crystal; case; theory; zero-point energy [eV]
gaseous IrO2Br⁺; doublet, cation of: bromodioxoiridium; ωB97X-D3(BJ); 0.192
gaseous Ta(NtBu)Br⁺; doublet, cation of: bromo(tert-butylimido)tantalum; ωB97X-D3(BJ); 3.493